Computed values

Measurements on K2CrO4 (Pnma) find a density of 2.74 g/cm³ (tarapacaite, α, orthorhombic, single crystal). According to r2SCAN, beta-K2CrO4 has a mass per unit volume of 2.79 g/cc, an energy relative to the most stable decomposition products of -171 meV/atom and a cohesive energy per atom of 4.51 eV per atom.